Compound, Theory, Density of states within about 0.2 eV of the Fermi energy [states/eV per atom]
ThCr2Si2-type LuIr2Si2, PBE, 0.332